Simulation summary

[DFT-LDA] MgCd2STe2 in #156, (11-20)-oriented surface, 8.8 Å thick layer (remark: doubtful: it includes the strain energy of another functional's geometry): surface energy σ = 0.38 J m-2